First-principles data

Crystal & Space group & Case & Functional & Remark & Substitutional energy [eV] \\
\hline
tetragonal LaVO4 & I41/amd & Zr substituting for V, 1 in 6 & LDA & doubtful: it includes the strain energy of another functional's geometry & 1.53 \\
trigonal NbTaC & No. 156 & W replacing Nb, 1 in every 9 substituted & MACE-MPA-0 (machine-learned potential) & - & 0.80 \\
tetragonal ZrHfSi2O8 & No. 119 & B replacing Si (site 1 of 2), 1 in every 6 substituted & SevenNet-0 (machine-learned potential) & - & 3.47 \\
Sn3Si5 & P3m1 & B substituting for Si (site 3 of 5), 1 in 20 & PBE & - & 0.54 \\
orthorhombic Al2NP & No. 21 & S replacing P, ε_biaxial = +0.8%, strain plane (110) in the ordered-cell basis, doping level 1/8 & SevenNet-0 (machine-learned potential) & - & -1.23 \\
In2Ga4PAs5 & Pm & Ti substituting for In (next to 2 As and 2 P), 1 in 4 & PBE & doubtful & 0.08 \\
rhombohedral In2CS & No. 160 & Si replacing In (4-fold site), 1 in every 26 substituted & r²SCAN & doubtful & 0.61 \\
HfTaTe4 & P2/m & Sb substituting for Te (next to 2 Hf and 1 Ta), 1 in 16 & PET-OMAD-S (machine-learned potential) & doubtful: it includes the strain energy of another functional's geometry & 1.01 \\
tetragonal ordered Cd0.25Mg0.75O & No. 115 & Ga replacing Mg (site 2 of 2), 1 in every 12 substituted & LDA & doubtful: it includes the strain energy of another functional's geometry & 1.56 \\
cubic copper & No. 225 & substitutional Zn, 1 in every 27 substituted & PBEsol & doubtful: it includes the strain energy of another functional's geometry & -0.35 \\
Sb4SSe3I4 & Pm & P substituting for Se (site 2 of 3), 1 in 6 & PBE+D3(BJ) & - & 1.67 \\
trigonal Ga4TeSeS2 & No. 156 & Bi replacing Te, 1 in every 4 substituted & r2SCAN+D4 & doubtful: it includes the strain energy of another functional's geometry & 1.19 \\
Ca2GeO4 & P21/c & Cl substituting for O (site 2 of 4), 1 in 16 & PBE & doubtful: it includes the strain energy of another functional's geometry & 3.22 \\
trigonal Mo2W2NbC5 & No. 156 & Mn replacing W (site 2 of 2), 1 in every 8 substituted & r²SCAN & - & 1.38 \\
hexagonal ordered GaSe0.5S0.5 & No. 187 & Bi replacing S, 1 in every 8 substituted & LDA & doubtful: it includes the strain energy of another functional's geometry & 2.54 \\
BaCaF4 & R-3m & Lu substituting for Ba, 1 in 4 & PBEsol+D3(BJ) & doubtful: it includes the strain energy of another functional's geometry & 2.20 \\
tetragonal calcium diazenide & No. 139 & B replacing N, 1 in every 16 substituted & r²SCAN & - & -0.09 \\
trigonal MoW3S2Se6 & No. 156 & As replacing S (next to 3 Mo), 1 in every 6 substituted & PBE & doubtful: it includes the strain energy of another functional's geometry & 1.67 \\
hexagonal molybdenum mononitride & No. 194 & C replacing N, 1 in every 16 substituted & PBE & doubtful: it includes the strain energy of another functional's geometry & 0.32 \\
hexagonal FeSc6Sb2 & No. 189 & Pb replacing Sb, 1 in every 6 substituted & PBEsol & - & 1.17 \\
rhombohedral magnesium germanium nitride & No. 166 & C replacing N, 1 in every 14 substituted & PBE+D3(BJ) & doubtful: it includes the strain energy of another functional's geometry & 3.76 \\
trigonal Pd3PtTe4Se4 & No. 156 & Cl replacing Se (site 2 of 4), 1 in every 12 substituted & MACE-MPA-0 (machine-learned potential) & - & -0.19 \\
rhombohedral Al2InScS6 & No. 146 & Hg replacing Al (site 1 of 2), 1 in every 8 substituted & r²SCAN & - & 4.02 \\
α-strontium disilicide & - & As replacing Si, 1 in every 16 substituted & PET-MAD-S 1.6 (machine-learned potential) & - & -0.25 \\